Calculated properties

| Compound | Symmetry | Case | Theory | Remark | Defect formation energy [eV] |
|---|---|---|---|---|---|
| In2BiSbTe4 | P2/m | point defect Va_Te (q = 0) (next to 1 Bi, 3 In and 2 Sb), 32-atom supercell, referenced to the pure elements | PBEsol | doubtful | 1.05 |
| Mg4Ag3In | P4/mmm | neutral Ag vacancy (site 2 of 3), 64-atom cell, from the pure elements | LDA | doubtful: it includes the strain energy of another functional's geometry | 0.87 |